Within LDA on r2SCAN geometries, 1/3[-12-10](10-10) slip in BeO (beryllium monoxide) (P6$_3$mc) (between atomic planes 1.55 Å apart, under 2% compressive biaxial strain in the plane) (remark: not checked against measurements) is found to have an unstable stacking fault energy γ$_{usf}$ with in-plane relaxation also allowed of 2605 mJ/m².

Sc on C's site in 3C-SiC (F-43m) (charge +3, Sc relaxed off the site, like an interstitial beside a vacancy) was studied in PBEsol (partly with r2SCAN force constants) + T-matrix (remark: not checked against measurements; the defect's scattering is probably a little low; a weak resonance can come from the cell's size; from a small supercell, whose images affect the defect strongly), where its resonance frequency for phonon scattering equals 2.3 THz.

Within r2SCAN+rVV10, one H2O molecule in phosphosilicate glass with one P to eight Si (modelled as Si32P4O74) (at one cell's lowest site, centred 2.42 Å from the nearest atom of the undisturbed glass, closest contact H to O 1.67 Å, at rest) (remark: the glass is a bond-switching model) is found to have a total Bader charge of the molecule of -0.01 e, a largest bond distance within the molecule of 0.983 angstrom, a Δr$_{max}$ of the host atoms of 0.34 angstrom and a strain energy of the glass network of 0.18 eV.

Within ωB97M-V//ωB97X-D3(BJ), the product complex of the gas-phase protolysis MoCp(CO)2(NO) + N2H4 → Mo(NH2NH)(CO)2(NO) + CpH (singlet) (remark: not checked against measurements) is found to have an enthalpy at 298 K with respect to the infinitely separated reactants of 88.6 kJ mol⁻¹.

NbS (P-6m2) ((10-11) top surface, current in that plane and perpendicular to [-12-10], single crystal with fully diffuse surfaces) was studied in r2SCAN + a Boltzmann size-effect model (remark: not checked against measurements; its bulk resistivity comes from a calculation that missed its lab check), where its thin-film resistivity at 295 K and 5 nm thickness equals 25.1 μΩ cm, its thin-film resistivity at 295 K and 10 nm thickness equals 21.1 μΩ cm and its thin-film resistivity at 295 K and 20 nm thickness equals 19.1 μΩ cm.

Within r2SCAN-D4//PBE0-D3(BJ), the gas-phase reaction SiF4 + H2S → SiF3(SH) + HF (remark: not checked against measurements) is found to have an enthalpy of reaction at 298 K of 91.0 kJ mol⁻¹.

An O atom (bonded to 3 Ga; 2.65 Å from the defect) at an O vacancy holding one H (charge +1; as H on metal; the missing O was bonded to 3 Ga; nearest metals Ga at 1.9 Å, Ga at 2.1 Å, Ga at 2.3 Å, In at 3.0 Å and Ga at 3.4 Å) in amorphous oxide of In and Ga in the atomic ratio 1:5 was studied in LAK on r2SCAN geometries (remark: such values missed their lab check; a learned potential made the glass), where its ¹⁷O QCC (C_Q) equals 5.35 MHz.

Within transition-state theory on ωB97M-V//r2SCAN+rVV10 with a CCSD(T) cluster correction, the reaction SiH4(g) + Cl* → SiH3* + HCl(g) (exchange with a surface group; the two bonds swap partners) at a surface Si atom on Si(110):Cl (1.25 nm² cell) (remark: not checked against measurements; includes the strain of a crowded layer) is found to have a log10 of the gas-surface reaction rate in s⁻¹ per free site at a reactant gas pressure of 1 Torr and 400 °C of -24.5, a log10 of the gas-surface reaction rate in s⁻¹ per free site at a reactant gas pressure of 1 Torr and 600 °C of -18.2, a log10 of the gas-surface reaction rate in s⁻¹ per free site at a reactant gas pressure of 1 Torr and 800 °C of -14.2 and a log10 of the gas-surface reaction rate in s⁻¹ per free site at a reactant gas pressure of 1 Torr and 1000 °C of -11.5.

polar orthorhombic (Pca21) ZrO2 with Y on 12.5% of the cation sites and Mo on 6.25% of the cation sites (stress-free, one quasi-random Zr26Y4Mo2O64 cell) was studied in LDA, where its average clamped static dielectric constant equals 26.1, its static dielectric constant for E ∥ a (long axis), clamped cell equals 21.7, its static relative permittivity ε$_r$ along the b axis at constant strain equals 28.7 and its ε$_{cc}$(0) at fixed strain, c being the polar axis equals 28.1.

the gas-phase dissociative electron attachment e⁻ + IrF3Cl → IrF2Cl⁻ + F was studied in PBE0-D3(BJ)//ωB97X-D3(BJ) (remark: not checked against measurements; a ground state's spin is unsure), where its thermodynamic energy threshold E$_{thr}$ at 0 K equals 0.51 eV.

An In atom (bonded to 6 O at 2.12 to 2.24 Å) in amorphous oxide of In and Zn in the atomic ratio 2:1 (defect-free, quenched sample 1) was studied in HSE06 on r2SCAN geometries (remark: such values missed their lab check, which had only other elements; a learned potential made the glass), where its ¹¹⁵In nuclear quadrupole coupling constant (C_Q) equals -116 MHz.

TiI4 adsorbed on methyl-functionalized amorphous SiO$_2$ (model of SiOCH) with 2.8 Si-CH$_3$/nm² and 1.4 OH/nm² (1.45 nm² cell, gas at 10 Pa) was studied in transition-state theory on r2SCAN+rVV10 (remark: not checked against measurements; one patch of a glass that a learned potential made; the slab may have a lower form), where its log10(θ) at adsorption-desorption equilibrium for the intact molecule, 250 °C, reactions ignored equals -8.6.

Within LDA, Al-doped, O-deficient tetragonal HfO$_2$ (P42/nmc) with Al on 6.25% of cation sites and compensating vacancies on 1.56% of O sites (clamped to the polar phase's (111) plane at +1% biaxial strain, in its own lowest orientation, one quasi-random Hf30Al2O63 cell) (remark: the same calculation in r2SCAN+rVV10 missed its lab check; the tetragonal cell is distorted, and is tetragonal only on average) is found to have an average clamped static dielectric constant of 33.6, a static κ normal to the film at fixed strain, fourfold axis about 55° off the film normal of 31.8, a lowest principal static dielectric constant at constant strain of 21.8, an ε$_2$^S (static, ε$_1$^S ≤ ε$_2$^S ≤ ε$_3$^S, principal values) of 35.4 and a maximum principal value of the clamped static dielectric tensor (constant strain) of 43.5.

Within G0W0@r2SCAN + r2SCAN relaxation energies, a fluorine atom occupying an arsenic lattice site (F$_{As}$) in zinc blende boron monoarsenide (remark: not converged with the cell's size; not checked against measurements) is found to have a trap level E$_t$ − E$_v$ (+1/0) of 0.59 eV and a trap level E$_t$ − E$_v$ (0/-1) of 1.44 eV.

the aqueous cleavage of the Zr-N bond of ZrF3-NHZr(OH)3 (a cluster model of the oxidised surface of a nitride of Zr) by HF with H3O⁺ (3 further explicit waters, etchant at 1 mol/L, its parts already together, a path on which the metal first binds the new group) was studied in r2SCAN-D4/SMD//B3LYP-D4 (remark: this method missed its lab check; includes the metal's uptake of water; the metal may hold too few waters; forms with a further bridge, which can be much lower, were left out), where its G$_{rel}$ of the reactant complex (RC) at 25 °C, with the infinitely separated reactants set to zero equals -189.4 kJ mol⁻¹, its Gibbs energy of activation Δ‡G for TS1 measured from the isolated reactants (formation of the Zr-F bond, 25 °C) equals -162.7 kJ mol⁻¹, its ΔG(separated reactants → intermediate) at 25 °C, with the bond still intact and a new ligand other than water on the metal equals -224.7 kJ mol⁻¹, its Gibbs energy of the Zr–N cleavage/H-transfer transition state TS2 at 25 °C relative to the reactants at infinite separation equals -163.9 kJ mol⁻¹ and its relative Gibbs energy of the post-reaction complex (25 °C, separated reactants as zero) equals -264.4 kJ mol⁻¹.

the gas-phase reaction SbH3 + HF → SbH2F + H2 was studied in r2SCAN-D4//PBE0-D3(BJ) (remark: not checked against measurements; the barrier from the reactants' complex may be much higher), where its enthalpy of activation at 298 K (one step, relative to separated reactants) equals 125.1 kJ mol⁻¹.

Within r2SCAN+rVV10, initially clean AlN(10-10) with 6.5 adsorbed HBr molecules per nm² (0.93 nm² cell) (remark: from a provisional projection) is found to have an average Br–Al ICOHP of added Br bonded to 1 Al of -6.69 eV and an ICOBI-derived mean bond order of Br–Al bonds formed by added Br having 1 Al in the first coordination shell of 0.88.

Within rev-vdW-DF2, Mo(CH$_3$NCH$_2$)/Mo(110) is found to have a Bader charge on the adsorbate (net) of -0.60 e, a ΔΦ upon adsorption (1 adsorbate per 1.12 nm²) of -0.76 eV and a top harmonic vibrational frequency of the adsorbed species of 3011 cm⁻¹.

The reaction Si3H8(g) + H* → SiH3* + Si2H6(g) (exchange with a surface group; the molecule's Si atom gives one of its own H atoms to the leaving group, and takes the surface's) at a surface Si atom on H-covered Si$_{0.5}$Ge$_{0.5}$(001)-(2×1) under −2.0% epitaxial strain, commensurate with Si (2.36 nm² cell) was studied in rev-vdW-DF2//r2SCAN+rVV10 (remark: not checked against measurements; one random arrangement of the alloy), where its energy of adsorption before reaction, with negative values for bound states equals -0.44 eV, its reaction energy from separated reactants to separated products equals -0.26 eV, its reaction energy excluding product desorption (separated reactants to adsorbed products) equals -0.45 eV and its desorption energy E$_{des}$ (gaseous product) equals 0.19 eV.

a 5-layer stack of MoS2 in AbA BcB CbC BcB CbC stacking (sites lettered from the bottom, anions in capitals) was studied in optB86b-vdW (remark: not checked against measurements), where its average electrostatic potential at the atoms of layer 2 relative to those of layer 1 (layers numbered from the bottom) equals -49.2 mV, its average electrostatic potential at the atoms of layer 3 relative to those of layer 2 (layers numbered from the bottom) equals -1.2 mV, its average electrostatic potential at the atoms of layer 4 relative to those of layer 3 (layers numbered from the bottom) equals -0.1 mV and its average electrostatic potential at the atoms of layer 5 relative to those of layer 4 (layers numbered from the bottom) equals -7.7 mV.

Within transition-state theory on rev-vdW-DF2//r2SCAN+rVV10, the reaction [C2H3O2]* + HfCl4 → Cl* + [C2H3O2]HfCl3* at a full inhibitor layer of acetic acid (bound by AcOH + OH* → C2H3O2* + H2O; 4.1 per nm²) on Mo native oxide, modeled as a-MoO$_3$ with 4.1 OH/nm² (1.46 nm² cell, gas at 10 Pa) (remark: not checked against measurements; a lower path may exist; a structure isn't fully relaxed; a surface atom is drawn up, over an unknown barrier; from a constrained structure, not a true saddle; in the adsorbed product the ligand only bridges to the surface; one patch of a glass that a learned potential made; other bonds change too; the product can fall back, so it assumes a further step that takes 1 s; the reference layer relaxed to a lower form; with estimated vibrations) is found to have a log10 of the net rate per site in s⁻¹ at 150 °C, for this reaction in the absence of competing ones of -2.1, a log10 of the net rate per site in s⁻¹ at 250 °C, for this reaction in the absence of competing ones of -4.4 and a log10 of the net rate per site in s⁻¹ at 350 °C, for this reaction in the absence of competing ones of -5.9.

Within HISS, an interstitial O2 molecule in amorphous In-Ga-Zn oxide (In:Ga:Zn = 1:1:4) (remark: a learned potential made the glass; not checked against measurements, and a related check on crystals missed) is found to have a standard deviation over sites beside voids of the effective correlation energy U of 0.44 eV.

Within r2SCAN, a molybdenum atom occupying a titanium lattice site (Mo$_{Ti}$) in rutile titanium(IV) oxide (P4$_2$/mnm) is found to have a net atomic charge of Mo from Bader analysis, defect charge state +2 of 2.94 e, a net atomic charge of Mo from Bader analysis, defect charge state +1 of 2.67 e, a net atomic charge of Mo from Bader analysis, defect charge state 0 of 2.42 e and a net atomic charge of Mo from Bader analysis, defect charge state -1 of 2.21 e.

An aluminum-site vacancy neighboring a carbon atom occupying an aluminum lattice site (V$_{Al}$–C$_{Al}$) in sapphire (aluminium oxide) (charge +1, spin 3/2, about C1 symmetry, nucleus: O with 4 Al at 1.85 to 2.07 Å, 2.44 Å from the atom with the most spin) was studied in r2SCAN on HSE06 geometries (remark: a state with opposed spins is lower; the ground state is unsure; in a test radical the isotropic part was over 25% off the all-electron value), where its isotropic hyperfine parameter a for ¹⁷O equals -9.22 MHz and its oxygen-17 anisotropic hyperfine constant b, defined by A∥ = a + 2b equals -8.71 MHz.

Within LAK on r2SCAN geometries, a Ga atom (bonded to 4 O; 2.78 Å from the defect) at an O vacancy holding two H (charge 0; as two H on metals; the missing O was bonded to 2 Ga and 2 Zn; nearest metals Ga at 1.8 Å, Zn at 2.1 Å, Ga at 2.7 Å, Zn at 2.7 Å and Zn at 3.6 Å) in underdense amorphous InGaZnO$_4$ of density 5.24 g/cm³ (remark: such values missed their lab check; a learned potential made the glass; includes a lasting rearrangement of the glass) is found to have a ⁷¹Ga quadrupole coupling C_Q (eQV_zz/h) of -17.6 MHz.

Within r2SCAN+rVV10, tetrakis(ethylmethylamido)hafnium adsorbed on a full inhibitor layer of pyridine (bound by pyridine → C5H4N* + ½ H2; 4.7 per nm²), less one molecule per cell, on clean (111) facet of Cu (1.48 nm² cell) (remark: not checked against measurements) is found to have an adsorption energy of the intact molecule, negative when bound of -1.14 eV.

the reaction Al(N(CH3)2)2* + TiCpCl3* → Al(N(CH3)2)2Cl* + TiCpCl2* on Al-terminated γ-TiAl(110) was studied in harmonic transition-state theory on r2SCAN+rVV10//rev-vdW-DF2 (remark: the same calculation in rev-vdW-DF2 missed its lab check on barriers; the energy of spin polarization is rev-vdW-DF2's; close to its periodic image, so may depend on the cell's size; may be too high, as its change with spin is borrowed; a lower minimum lies just before the saddle; the slab's lower magnetic state isn't used), where its log₁₀(k$_1$/s⁻¹), forward step, per site with θ = 1 for each adsorbed reactant, T = 200 °C equals 13.0, its log₁₀(k$_1$/s⁻¹), forward step, per site with θ = 1 for each adsorbed reactant, T = 300 °C equals 13.1 and its log₁₀(k$_1$/s⁻¹), forward step, per site with θ = 1 for each adsorbed reactant, T = 400 °C equals 13.1.

near-interfacial V_O defect with one H atom added, a-HfO$_2$ on a-InGa$_3$Zn$_2$O$_8$ (1.4 Å into the amorphous InGa3Zn2O8 from interface 1) was studied in HISS (remark: one site in one model; the glass itself may hold the carrier; the passivant doesn't stay bonded at the defect; includes a wider rearrangement of the stack; its depth differs with its charge; the same calculation in HSE06 missed its lab check), where its E(+3/+1) − E$_V$, with E$_V$ of amorphous InGa$_3$Zn$_2$O$_8$ equals 3.72 eV.

Within scalar-relativistic r2SCAN, a free pair of neutral sulfur and rhenium atoms (lowest electronic state found, positive if the Re end is positive) is found to have a dipole moment μ at an interatomic distance of 2 Å of 3.07 D.

Within HSE06, an iridium atom occupying a hafnium lattice site (Ir$_{Hf}$) in monoclinic hafnium dioxide (P2$_1$/c) (net spin 0 μB at charge -5 and 1 μB at charge -6, in a metastable form at charge -5) (remark: the same atoms are lower as another defect; an unsure charge correction; the host also self-traps holes; such energies were too low in their lab check) is found to have a vertical emission energy for recombination of a valence band hole with the defect in charge state -6 of 4.23 eV.

Within r2SCAN+rVV10, HfCl4 adsorbed on β-Si3N4(0001) with 6.0 OH and 6.0 NH per nm² (coverage 0.67 per nm², intact) (remark: the surface is metastable, as it has a lower form; a bond of the surface opens) is found to have a Bader charge on the adsorbate (net, positive for electron loss) of -0.13 e and a ΔE$_{vac}$ on adsorption of 0.44 eV.

Within HSE06 + Boltzmann transport with a constant mean free path, anti-CdI2-type disilver monofluoride (r2SCAN structure) (remark: the same calculation in r2SCAN missed its lab check; so anisotropic that a polycrystal's value can lie far from the mean) is found to have an ordinary low-field Hall coefficient R$_H$ for B ∥ a at 295 K (negative for electrons) of -1.55 ×10⁻¹⁰ m³/C, a low-field ordinary R$_H$ (295 K, H ∥ c) of -2.73 ×10⁻¹⁰ m³/C and an ordinary Hall coefficient R$_0$ in the weak-field limit at 295 K, averaged over directions (negative for electron-like carriers) of -1.95 ×10⁻¹⁰ m³/C.